| Crystal | Space group | System | Theory | Remark | Result | experiment |
|---|---|---|---|---|---|---|
| C16H28N2S2Zn | #5 | - | LDA | - | direction-averaged hole mass m_h (harmonic mean) 1.870 mₑ | - |
| C2H3AgClN | P21/m | at 3 GPa | SG4 | - | direction-averaged hole mass m_h (harmonic mean) 2.103 mₑ | - |
| CF5NS2 | P-1 | +1% biaxial strain in the (100) plane | r2SCAN+D3(BJ) | doubtful | direction-averaged hole mass m_h (harmonic mean) 5.452 mₑ | - |
| O | #136 | - | rev-vdW-DF2 | - | direction-averaged hole mass m_h (harmonic mean) 6.496 mₑ; largest local spin magnetic moment μ_spin 0.812 Bohr magnetons | - |
| BiO2 | #15 | - | r²SCAN | - | direction-averaged hole mass m_h (harmonic mean) 2.035 mₑ | - |
| Pb3In4O9 | #155 | same cell size and shape as Ba3In4O9 | EV93 | - | direction-averaged hole mass m_h (harmonic mean) 1.845 mₑ | - |
| MgPbZn2Te4 | #38 | same cell size and shape as MgCdZn2Te4 | r²SCAN | - | direction-averaged hole mass m_h (harmonic mean) 0.384 mₑ | - |
| C3H12AlN | #160 | +2.4% (11-20) biaxial strain | v2-sregTM | doubtful | direction-averaged hole mass m_h (harmonic mean) 3.404 mₑ | - |
| MgAg2SiTe4 | #121 | uniaxial strain ∥ [110]: -0.5% | PBEsol | - | direction-averaged hole mass m_h (harmonic mean) 0.212 mₑ; strain-induced change in total energy 0.100 meV/atom; axial stress under uniaxial loading (tensile positive) -0.203 GPa | - |
| Ba2ScAgO4 | #123 | - | LMBJ | doubtful | direction-averaged hole mass m_h (harmonic mean) 1.219 mₑ | - |
| SnPb2STe2 | #15 | - | r²SCAN | doubtful | direction-averaged hole mass m_h (harmonic mean) 0.099 mₑ | - |
| C4H9N5 | C2/c | -1.5% biaxial strain in the (001) plane | r²SCAN | doubtful | direction-averaged hole mass m_h (harmonic mean) 3.525 mₑ | - |
| LaLuO3 | #156 | ε = +1.5% along [11-20], all other strain components zero | PBEsol | doubtful | direction-averaged hole mass m_h (harmonic mean) 1.153 mₑ | - |
| In2Ga2P3As | #6 | - | PBEsol | doubtful: the gap is so narrow that the bands may be inverted | direction-averaged hole mass m_h (harmonic mean) 0.094 mₑ | - |
| FeN3O3Br | #186 | under 2 GPa | LDA | doubtful | direction-averaged hole mass m_h (harmonic mean) 2.212 mₑ | - |
| Rb4KNaLi2Te4 | #121 | - | HSE06 | doubtful | direction-averaged hole mass m_h (harmonic mean) 1.171 mₑ | - |
| brookite TiO2 | Pbca | - | LDA | - | direction-averaged hole mass m_h (harmonic mean) 1.459 mₑ | TiO2 (anatase, I41/amd): hole mass 0.8 m_e |
| Ba2GaAgO4 | #123 | - | PBEsol | doubtful | direction-averaged hole mass m_h (harmonic mean) 1.288 mₑ | - |
| CsTlIn2Cl4 | #10 | - | MN15-L | doubtful | direction-averaged hole mass m_h (harmonic mean) 1.498 mₑ | - |
| LiNaBi2Te4 | P2/m | - | mTASK | doubtful | direction-averaged hole mass m_h (harmonic mean) 0.627 mₑ | - |
| C28H14S2 | #2 | - | PBEsol+D3(BJ) | - | direction-averaged hole mass m_h (harmonic mean) 2.676 mₑ | - |
| zinc-blende CdS | - | +1.5% shear deformation between [110] and [001] | PBEsol | - | direction-averaged hole mass m_h (harmonic mean) 0.293 mₑ; strain-induced change in total energy 0.457 meV/atom; σ_shear 0.395 GPa | unstrained CdS (phase not stated): hole mass 0.8 m_e (weighted average) |
| PbZnSSe | #186 | - | HSE06 | doubtful | direction-averaged hole mass m_h (harmonic mean) 0.559 mₑ | - |
| K2SI3Br3 | #42 | - | rMS-RPBEl | doubtful | direction-averaged hole mass m_h (harmonic mean) 0.872 mₑ | - |
| Bi4O3Te3 | #160 | - | r2SCAN+D3(BJ) | - | direction-averaged hole mass m_h (harmonic mean) 0.253 mₑ | - |
| MgZn3Hg2Te6 | #5 | +0.8% (001) biaxial strain | PBEsol | - | direction-averaged hole mass m_h (harmonic mean) 0.137 mₑ; strain-induced change in total energy 0.593 meV/atom; mean biaxial stress (tension positive) 0.390 GPa | - |
| Cs2PtTeO6 | #164 | - | PBEsol | doubtful | direction-averaged hole mass m_h (harmonic mean) 4.966 mₑ | - |
| BiNbO4 | #36 | uniaxial strain ∥ [100]: +2% | PBEsol | - | direction-averaged hole mass m_h (harmonic mean) 1.379 mₑ; strain-induced change in total energy 4.659 meV/atom; axial stress under uniaxial loading (tensile positive) 5.564 GPa | - |
| InAl3STe5 | #8 | - | rVV10 | - | direction-averaged hole mass m_h (harmonic mean) 0.403 mₑ | - |
| Mg3Cd5S8 | #160 | - | PBEsol | - | direction-averaged hole mass m_h (harmonic mean) 0.460 mₑ | - |
| K4Cu2AsSb | #38 | uniaxial strain ∥ [100]: -1% | LDA | - | direction-averaged hole mass m_h (harmonic mean) 1.376 mₑ | - |
| Cd2HfTiO6 | #146 | uniaxial strain ∥ [0001]: -1.5% | N12 | doubtful | direction-averaged hole mass m_h (harmonic mean) 1.586 mₑ | - |